Task: estimate the TASK result for tetragonal BaAl2Sn2 intermetallic [I4/mmm, no. 139].
Answer: calculated VBM–CBM gap 0.00 eV

Q: What does GGA-PBEsol give for a neutral Zr-on-In antisite in ZrIn2Al [I4/mmm] (36-atom cell)?
A: The N(E) within ~0.4 eV of E_F is 0.399 states/eV per atom.

Q: What does r²SCAN give for Zr replacing Y in cubic YPdZn4 intermetallic [F-43m, no. 216] (1 of 4 replaced)?
A: The N(E) within ~0.4 eV of E_F is 0.503 states/eV per atom.

Q: What does GGA-PBEsol give for the (110) face of tetragonal Fe4Co3PtNi2 intermetallic [P4mm, no. 99] (8.0 Å thick)?
A: The N(E) within ~0.2 eV of E_F is 0.818 states/eV per atom, the spin polarization P close to the Fermi level is -56.56 % and the max. atomic spin moment m_s is 2.958 μ_B.

Task: estimate the HSE12s result for Cd replacing Mg in tetragonal Mg2ZnGa9 intermetallic [P4/mmm, no. 123] (1 of 4 replaced).
Answer: N(E) within ~0.4 eV of E_F 0.326 states/eV per atom

Q: What does HISS give for Mn replacing Ni (next to 9 Ni and 3 Si) in hexagonal Ni5Si (nickel silicide) [P-62m, no. 189] (1 of 30 replaced)?
A: The N(E) within ~0.4 eV of E_F is 0.236 states/eV per atom, the spin polarization P close to the Fermi level is -2.29 % and the max. atomic spin moment m_s is 4.007 μ_B.

Task: estimate the PET-OMat-S (machine-learned potential) result for cubic TaTcIrAl intermetallic [F-43m, no. 216].
Answer: incompressibility 243 GPa

Task: estimate the r²SCAN result for the (11-20) face of rhombohedral BaSiF6 [R-3m, no. 166] (7.2 Å thick).
Answer: E_vac − E_VBM 9.21 eV

Q: What does PET-OMat-S (machine-learned potential) give for cubic TiNiZnIn intermetallic [F-43m, no. 216]?
A: The cell volume per atom is 15.4 Å³ per atom.

Task: estimate the GGA-PBEsol result for a neutral Cr-on-Mn antisite (site 1 of 2) in rhombohedral Mn2CrGeS6 [R3, no. 146] (30-atom simulation cell, with respect to the elemental phases).
Answer: formation energy -0.21 eV

Q: What does HSE12+SOC give for Li3MgRh4Zn4 [Cm]?
A: The N(E) within ~0.4 eV of E_F is 0.247 states/eV per atom.

Task: estimate the r2SCAN+SOC result for the (001) face of tetragonal TiNbSb (titanium niobium antimonide) [P4/nmm, no. 129] (17.6 Å thick).
Answer: specific surface energy 2.81 J m⁻²